Simulation summary

## freestanding (111)-oriented monoclinic Hf₀.₅Zr₀.₅O₂ (P21/c) thin film with a thickness of 5 cation layers, 1×2 slab model, Hf and Zr on alternating atomic planes, nothing adsorbed
r2SCAN+rVV10 results
remark: not checked against measurements
mean cation–O bond length for 2-coordinate O at the surface: 2.00 Å
average net atomic charge (Bader) of surface oxygen with 2 cation neighbors: -1.26 e
mean cation–O bond length for 3-coordinate O at the surface: 2.15 Å
average net atomic charge (Bader) of surface oxygen with 3 cation neighbors: -1.33 e
mean cation–O bond length for 4-coordinate O at the surface: 2.21 Å
average net atomic charge (Bader) of surface oxygen with 4 cation neighbors: -1.35 e

## freestanding (101)-oriented monoclinic ZrO₂ (P21/c) thin film with a thickness of 12 cation layers, clean slab
r2SCAN+rVV10 results
remark: not checked against measurements
mean cation–O bond length for 2-coordinate O at the surface: 2.00 Å
average net atomic charge (Bader) of surface oxygen with 2 cation neighbors: -1.27 e
mean cation–O bond length for 3-coordinate O at the surface: 2.14 Å
average net atomic charge (Bader) of surface oxygen with 3 cation neighbors: -1.32 e